crystal, space group, system, functional, remark, result
rhombohedral BiFeO3, R3c, O 1s core level, r2SCAN+U, -, BE relative to the VBM 527.93 eV
Ag2GeTe2Se, Cmc21, -, HSE06 + SOC, -, 300 K thermoelectric power (TEP) without doping -690 μV/K; 600 K thermoelectric power (TEP) without doping -330 μV/K; 900 K thermoelectric power (TEP) without doping -202 μV/K
monoclinic ordered GeSe0.2S0.8, C2/m, -, DFT-r2SCAN, -, modulus of volume elasticity 56 GPa
monoclinic Bi4S7Sr, Cm, -, DFT-r2SCAN, signs depend on the cell's orientation, SHG coefficient d11 -44.9 pm/V; SHG coefficient d12 -42.4 pm/V; SHG coefficient d13 -34.1 pm/V; SHG coefficient d31 20.9 pm/V; SHG coefficient d32 19.2 pm/V; SHG coefficient d33 12.5 pm/V